compound; symmetry; method; wire-grid extinction ratio at 248 nm [dB]; wire-grid transmittance at 248 nm [%]
silver niobium telluride (AgNb2Te4); Pm, monoclinic; Meep, on r2SCAN+rVV10; 33.0; 46